r2SCAN gives the B interstitial in TiSi (titanium silicide) in Pnma, No. 62 (remark: not checked against measurements) a formation energy relative to the most stable B site in the extreme Ti-rich limit, where a native defect has zero formation energy of 2.99 eV, a formation energy relative to the most stable B site in the extreme Si-rich limit, where a native defect has zero formation energy of 0.41 eV and an E_f − E_f,min for B sites at mid-range chemical potentials of 1.24 eV.

HSE06//r2SCAN+rVV10 gives the reaction O(surface) + 2 HF(g) → 2 F(surface) + H2O(g) on fluorinated ZrO2(-111) (monoclinic, rearranged, with F) following O → 2 F substitution at 4.5 sites/nm² (surface area of 1.33 nm² per cell) (remark: not checked against measurements; a rebuilt layer, which a real surface needn't reach) an avg. reaction energy, zero to current coverage of -1.11 eV and a mean energy of reaction for raising the coverage from 3.0 per nm² to this value of -1.06 eV.

r2SCAN ΔSCF on r2SCAN+rVV10 geometries predicts that an N atom (in C4H12N, which has no bond to the surface; bonded to 3 H and C; donating 2 H bonds to O) of reacted BuNH2 (turned into C4H12N (with H from the slab, with no bond to the surface)) on TiN(111) slab capped by a complete O plane in place of the next N plane, with one O–H bond per three capping O atoms (coverage 1.08 × 10¹⁴ cm⁻²) (remark: its lab check passed, but had no case like this; an idealized termination; other products may be lower) has a N 1s initial-state shift vs. the substrate line of 2.69 eV.

vdW-DF2 gives SiH2Cl2/Mo(110), clean surface (molecular adsorption, coverage 0.89 nm⁻²) (remark: the same calculation in r2SCAN+rVV10 missed its lab check; at best metastable, as a reacted form is lower in r2SCAN+rVV10) an adsorption energy, defined as E(adsorbate/surface) − E(surface) − E(free adsorbate) of -1.43 eV.

PBEsol predicts that a 3-atom Ta cluster on a θ-TaN(0001) slab whose next N plane is replaced entirely by NH (lowest-energy isomer located, incl. any surface reaction) (remark: the same calculation in r2SCAN+rVV10 missed its lab check; it reacts with the surface, and a lower structure may well be missing; an idealized termination) has an E_b = [n E_adatom/slab − E_cluster/slab − (n − 1) E_slab]/n of -0.09 eV, an energy per atom relative to the bulk metal of 0.07 eV and a per-atom atomization energy of the supported cluster, to free atoms and the bare surface of 8.86 eV.

ωB97M-V//ωB97X-D3(BJ) gives the reaction SbCl2(NCO)⁺(g) → SbCl2⁺(g) + NCO(g) (remark: not checked against measurements) a fragmentation energy at 0 K of 1.41 eV.

RPBE predicts that Si–vacancy pair on the Hf sublattice in HfSi (hafnium silicide) in Pnma, No. 62 (remark: not checked against measurements) has a binding energy (Hf vacancy and Si on Hf's site, isolated defects minus complex) of 0.04 eV.

r2SCAN-D4//ωB97X-D3(BJ) gives the gas-phase ion-pair formation e⁻ + C6H5F → C6H4F⁺ (SMILES Fc1[c]cccc1) + H⁻ + e⁻ (parent molecule: fluorobenzene) (remark: not checked against measurements) a 0 K thermochemical limit for the reaction of 12.99 eV.

r2SCAN+rVV10 predicts that a freestanding HfO2 membrane with (211) faces and 5 cation layers, derived from the antipolar orthorhombic Pbca polymorph (10.0 x 5.2 x 5.0 Å reference cell for hkl, uncovered surfaces) (remark: not checked against measurements; the k-mesh can miss a band edge) has an ionization energy averaged over both surfaces of 7.06 eV, an EA (average of both surfaces) of 2.73 eV and a computed band gap (counting any surface states) of 4.32 eV.

PBE0-D3(BJ)//ωB97X-D3(BJ) gives the gas-phase ion-pair formation e⁻ + GeMe2Cl2 → GeMeCl2⁻ + CH3⁺ + e⁻ (remark: not checked against measurements) a 0 K thermochemical limit for the reaction of 10.50 eV.

LAK on r2SCAN geometries gives an O atom (neighbours Zn at 1.95 Å (which has 3 O), Zn at 1.97 Å (4 O), Zn at 2.07 Å (4 O), Zn at 2.09 Å (4 O); 2.71 Å from the defect) at interstitial H (charge 0; as H on metal; nearest metals Zn at 1.7 Å, Zn at 1.9 Å, Ga at 2.9 Å, Zn at 3.6 Å and Ga at 3.7 Å) in amorphous ternary oxide containing gallium and zinc in a mole ratio of 1 to 2 (remark: a learned potential made the glass; the structure isn't a minimum in HSE06; this form is never the stable one in HSE06) a s-like net spin within the atom's PAW radius of 0.004 electrons and a p component of the local spin magnetization in the PAW sphere of 0.111 electrons.

r2SCAN+rVV10 predicts that monolayer H-terminated Si(111) (one H per top Si atom) after uptake of a further 5.2 H atoms per nm² (surface area of 1.15 nm² per cell) (remark: a rebuilt layer, which a real surface needn't reach; this method missed its lab check on level shifts) has an E_vac(modified) − E_vac(unmodified), each relative to the potential deep in the slab of 0.08 eV.